| formula | case | theory | remark | minimum energy thermochemically required for the reaction at 0 K [eV] |
|---|---|---|---|---|
| O⁻ production by DEA to gas-phase AsO2 with AsO as the neutral fragment | - | PBE0-D3(BJ)//ωB97X-D3(BJ) | not checked against measurements | 2.25 |
| dissociative electron attachment to gas-phase GeF(NH2) yielding Ge(NH2)⁻ + F | - | r2SCAN-D4//ωB97X-D3(BJ) | not checked against measurements | 5.14 |
| gas-phase ion-pair formation e⁻ + AlMe(hfac) → Al(hfac)⁻ + CH3⁺ + e⁻ | hfac: hexafluoroacetylacetonato | ωB97M-V//ωB97X-D3(BJ) | not checked against measurements | 10.51 |
| gas-phase dissociative ionization e⁻ + Nb(NtBu)(NEt2) → Nb(NEt2) + NtBu⁺ (rearranged) + 2 e⁻ | - | r2SCAN-D4//ωB97X-D3(BJ) | not checked against measurements; a ground state's spin is unsure | 10.85 |
| the gas-phase dissociative electron attachment e⁻ + HfCpH → HfCp + H⁻ | - | ωB97M-V//ωB97X-D3(BJ) | not checked against measurements; a ground state's spin is unsure; spin-contaminated; a structure keeps a stray imaginary mode | 2.34 |
| the gas-phase ion-pair formation e⁻ + Rh(O)H → RhH⁺ + O⁻ + e⁻ | - | B2GP-PLYP-D3(BJ)//ωB97X-D3(BJ) | not checked against measurements | 11.08 |
| gas-phase dissociative ionization e⁻ + AcOtBu → tBu⁺ + OAc + 2 e⁻ | parent molecule: tert-butyl acetate | PBE0-D3(BJ)//ωB97X-D3(BJ) | - | 10.18 |
| dissociative electron attachment to gas-phase HfCl3(NH2) yielding HfCl2(NH2)⁻ + Cl | - | PBE0-D3(BJ)//ωB97X-D3(BJ) | not checked against measurements | 4.39 |
| gas-phase dissociative electron attachment e⁻ + MgCp(NCO) → Mg(NCO) + Cp⁻ | - | PBE0-D3(BJ)//ωB97X-D3(BJ) | not checked against measurements | 1.75 |
| gas-phase dissociative ionization e⁻ + Co(MeCp)H → Co(MeCp)⁺ + H + 2 e⁻ | - | ωB97M-V//ωB97X-D3(BJ) | not checked against measurements | 9.57 |
| electron ionization of gaseous W(CO)(NO) with neutral loss of W(CO) to leave NO⁺ and 2 free electrons | - | ωB97M-V//ωB97X-D3(BJ) | not checked against measurements; a ground state's spin is unsure | 12.48 |
| appearance of Lu⁺ from gas-phase LuCl under electron impact (co-products: Cl + 2 e⁻) | - | B2GP-PLYP-D3(BJ)//ωB97X-D3(BJ) | not checked against measurements | 10.87 |